Simulation summary

Calculations on NaClO4·2H2O (space group P-1) with r²SCAN+rVV10 yield a shear modulus of 5.6 GPa, a Young's modulus of 15.3 GPa, a Poisson ratio of 0.37, a density of 2.05 g/cm³, a hydrostatic bulk modulus of 17.7 GPa and a universal anisotropy index of 3.0.

With r2SCAN meta-GGA, we obtain for monoclinic cobalt diarsenide an electron mass (along c) of 0.57 m_e, an electron mass (normal to the bc plane) of 0.90 m_e and an electron mass (along b) of 2.0 m_e.

With r2SCAN meta-GGA, we obtain for Sc3RuGaAl2Ge2 (space group Amm2) a mean Bader charge (Sc) of 1.54 e, a mean Bader charge (Ru) of -3.15 e, a mean Bader charge (Ga) of -0.20 e, a mean Bader charge (Al) of 1.47 e and a mean Bader charge (Ge) of -2.11 e.

With r2SCAN meta-GGA, we obtain for BaBiTaO6 (space group P-31c) a hole mass (in the ab plane) of 12 m_e and a hole mass (along c) of 7.4 m_e.

With r2SCAN meta-GGA, we obtain for Na4Pd3PaO8 (space group C2/m) a volume of 13.2 Å³/atom.

With r2SCAN meta-GGA, we obtain for Sr12Cu6In (space group Im-3) a field gradient Vzz (Sr) of 2.84 ×10²¹ V/m², a field gradient's asymmetry (Sr) of 0.59, a quadrupole coupling size (Sr) of 20.9 MHz, a highest NQR line (Sr) of 3.38 MHz, a field gradient Vzz (Cu) of 3.12 ×10²¹ V/m² and a field gradient's asymmetry (Cu) of 0.24.

With r²SCAN+U, we obtain for Mn3Ti(PO4)4 (space group Pm) a site moments (Ti) of 0.04 μB.

With r2SCAN meta-GGA, we obtain for Ba2ZnIn4Al3 (space group P-4m2) a mean Bader basin volume (Ba) of 28.2 Å³, a mean Bader basin volume (Zn) of 21.4 Å³, a mean Bader basin volume (In) of 31.1 Å³ and a mean Bader basin volume (Al) of 20.5 Å³.

With r²SCAN+rVV10, we obtain for AuRhTe4 (space group C2/m) a unscreened plasma energy of free electrons of 3.88 eV, a least unscreened plasma energy over polarisations of 2.19 eV, a lowest plasmon of 17.72 eV, a plasmonic quality −ε1/ε2 at 633 nm of 0.30, a sunlight absorbed by an opaque piece of 36 % and a daylight through a 10 nm film of 19 %.

With HSE06 hybrid DFT, we obtain for Cu3CrS4 (space group P-43m) a calculated band gap of 0.00 eV.

With r²SCAN+U, we obtain for TlBaSrYCu2O7 (space group Pm) a mean Bader basin volume (Tl) of 19.1 Å³, a mean Bader basin volume (Ba) of 22.0 Å³, a mean Bader basin volume (Sr) of 16.5 Å³, a mean Bader basin volume (Y) of 11.8 Å³, a mean Bader basin volume (Cu) of 9.7 Å³ and a mean Bader basin volume (O) of 13.1 Å³.

Calculations on Ba3TaN3Cl2 (space group P6_3cm) with r²SCAN shifted to the HSE06 gap yield an onset of direct absorption at 1 per μm of 3.34 eV, a calculated onset above band gap of 0.38 eV, an onset of direct absorption at 10 per μm of 3.84 eV, a direct absorption at 589 nm of 0.00 per μm and an efficiency of an ideal solar cell 0.5 μm thick by direct absorption of 2.1 %.